DFT results

| Crystal | Space group | Functional | Formation energy [eV per atom] |
|---|---|---|---|
| Bi2Pd | Pa-3 | DFT-PBEsol | -0.21 |